Simulation summary

Within r²SCAN shifted to the HSE06 gap, Bi2(SO4)3 in C2/c is found to have a refractive index n for 589 nm light polarised at 50° to the c axis of 1.69, an index of refraction along b at a wavelength of 589 nm of 1.71 and a refractive index at 589 nm for light polarized at 14° to a of 1.71.